First-principles data

crystal	system	functional	remark	open-circuit LA velocity along c, vL^D [km s⁻¹]
Lu-doped wurtzite GaN with Lu on 33.3% of cation sites	(0001)-oriented film at +3% biaxial strain, single Ga32Lu16N48 special quasirandom structure	DFT (PBEsol)	not checked against measurements	5.44
Sc-doped wurtzite GaN with Sc on 8.33% of cation sites	(0001)-oriented film at +3% biaxial strain, single Ga44Sc4N48 special quasirandom structure	r2SCAN+rVV10	not checked against measurements	7.46
wurtzite GaN co-doped with Mg (8.33% of cation sites) and Zr (8.33% of cation sites)	(0001)-oriented film at +2% biaxial strain, single Ga40Mg4Zr4N48 special quasirandom structure	DFT (PBEsol)	not checked against measurements	7.17
wurtzite Al0.75Sc0.25N with substitutional Zn on 12.5% of cations, charge-compensated by N vacancies on 4.17% of the N sublattice	relaxed lattice parameters and positions (zero stress), one Al30Sc12Zn6N46 SQS, no configurational averaging	DFT-LDA	-	7.94
Sc-doped wurtzite AlN with Sc on 27.1% of cation sites	(0001)-oriented film at -1% biaxial strain, single Al35Sc13N48 special quasirandom structure	r2SCAN+rVV10	not checked against measurements	9.48
B-doped wurtzite Ga0.75Sc0.25N with B on 12.5% of cation sites	relaxed lattice parameters and positions (zero stress), one Ga30Sc12B6N48 SQS, no configurational averaging	HSE06 hybrid DFT	not checked against measurements	7.50
wurtzite Al0.75Sc0.25N with Be on 12.5% of the cation sites and compensating vacancies on 4.17% of the N sites	stress-free, one quasi-random Al30Sc12Be6N46 cell	r2SCAN+rVV10	-	8.21
wurtzite AlN co-doped with Be (12.5% of cation sites) and Ge (12.5% of cation sites)	relaxed lattice parameters and positions (zero stress), one Al36Be6Ge6N48 SQS, no configurational averaging	r2SCAN meta-GGA	-	10.41
La-doped wurtzite Al0.67Sc0.33N with La on 12.5% of cation sites	relaxed lattice parameters and positions (zero stress), one Al26Sc16La6N48 SQS, no configurational averaging	r2SCAN meta-GGA	-	7.75
wurtzite Al0.75Sc0.25N with Y on 8.33% of the cation sites	stress-free, one quasi-random Al32Sc12Y4N48 cell	DFT (PBEsol)	-	8.38
La-doped wurtzite Al0.83Sc0.17N with La on 8.33% of cation sites	relaxed lattice parameters and positions (zero stress), one Al36Sc8La4N48 SQS, no configurational averaging	HSE06 hybrid DFT	-	8.75
wurtzite GaN co-doped with Ca (4.17% of cation sites) and Ta (2.08% of cation sites)	relaxed lattice parameters and positions (zero stress), one Ga45Ca2TaN48 SQS, no configurational averaging	DFT (PBEsol)	not checked against measurements	7.53
Sc-doped wurtzite AlN with Sc on 8.33% of cation sites	(0001)-oriented film at -3% biaxial strain, single Al44Sc4N48 special quasirandom structure	DFT-LDA	not checked against measurements	11.00
Mg-doped wurtzite ZnO with Mg on 33.3% of cation sites	(0001)-oriented film at +1% biaxial strain, single Zn32Mg16O48 special quasirandom structure	r2SCAN+rVV10	not checked against measurements	6.62
wurtzite GaN co-doped with Sr (4.17% of cation sites) and Sn (4.17% of cation sites)	relaxed lattice parameters and positions (zero stress), one Ga44Sr2Sn2N48 SQS, no configurational averaging	DFT-LDA	not checked against measurements	7.65
La-doped wurtzite AlN with La on 25% of cation sites	relaxed lattice parameters and positions (zero stress), one Al36La12N48 SQS, no configurational averaging	r2SCAN meta-GGA	-	7.87
wurtzite GaN with Y on 8.33% of the cation sites	(0001) film at 0% biaxial strain, one quasi-random Ga44Y4N48 cell	r2SCAN meta-GGA	not checked against measurements	7.55
w-Al0.75Sc0.25N with 6.25% Hf and 2.08% compensating vacancies on the cation sublattice	(0001)-oriented film at -2% biaxial strain, single Al32Sc12Hf3N48 special quasirandom structure	DFT (PBEsol)	not checked against measurements	8.14
wurtzite AlN co-doped with Ga (16.7% of cation sites) and Lu (16.7% of cation sites)	relaxed lattice parameters and positions (zero stress), one Al32Ga8Lu8N48 SQS, no configurational averaging	DFT (PBEsol)	-	7.58
wurtzite GaN with Gd on 16.7% of the cation sites	stress-free, one quasi-random Ga40Gd8N48 cell	HSE06 hybrid DFT	not checked against measurements	6.76
wurtzite Al0.75Sc0.25N co-doped with Ca (2.08% of cation sites) and Hf (2.08% of cation sites)	relaxed lattice parameters and positions (zero stress), one Al34Sc12HfCaN48 SQS, no configurational averaging	HSE06 hybrid DFT	-	8.98
wurtzite AlN with Si on 6.25% of the cation sites and compensating vacancies on 2.08% of the cation sites	(0001) film at +2% biaxial strain, one quasi-random Al44Si3N48 cell	DFT (PBEsol)	not checked against measurements	10.22
wurtzite GaN co-doped with Mg (25% of cation sites) and Ti (25% of cation sites)	relaxed lattice parameters and positions (zero stress), one Ga24Mg12Ti12N48 SQS, no configurational averaging	r2SCAN meta-GGA	not checked against measurements	7.50
Y-doped wurtzite GaN with Y on 33.3% of cation sites	(0001)-oriented film at -3% biaxial strain, single Ga32Y16N48 special quasirandom structure	DFT (PBEsol)	not checked against measurements	6.69
Mg-doped wurtzite ZnO with Mg on 66.7% of cation sites	(0001)-oriented film at 0% biaxial strain, single Mg32Zn16O48 special quasirandom structure	DFT-LDA	not checked against measurements	7.30
wurtzite AlN co-doped with Be (16.7% of cation sites) and Hf (16.7% of cation sites)	relaxed lattice parameters and positions (zero stress), one Al32Be8Hf8N48 SQS, no configurational averaging	DFT (PBEsol)	-	7.72
B-doped wurtzite AlN with B on 8.33% of cation sites	(0001)-oriented film at +3% biaxial strain, single Al44B4N48 special quasirandom structure	r2SCAN meta-GGA	not checked against measurements	10.62
wurtzite GaN co-doped with Zn (16.7% of cation sites) and Si (16.7% of cation sites)	(0001)-oriented film at 0% biaxial strain, single Ga32Zn8Si8N48 special quasirandom structure	r2SCAN meta-GGA	not checked against measurements	8.31
Mg-doped wurtzite ZnO with Mg on 50% of cation sites	(0001)-oriented film at -1% biaxial strain, single Zn24Mg24O48 special quasirandom structure	DFT-LDA	not checked against measurements	7.34
wurtzite Zn0.67Mg0.33O with Na on 4.17% of the cation sites and compensating vacancies on 2.08% of the O sites	stress-free, one quasi-random Zn30Mg16Na2O47 cell	DFT (PBEsol)	not checked against measurements	6.47
wurtzite ZnO with Be on 25% of the cation sites	(0001) film at -2% biaxial strain, one quasi-random Zn36Be12O48 cell	DFT-LDA	not checked against measurements; linear only in small strains	7.36
wurtzite Al0.75Sc0.25N with Mg on 2.08% of the cation sites and Si on 2.08% of the cation sites	stress-free, one quasi-random Al34Sc12SiMgN48 cell	DFT-LDA	-	9.12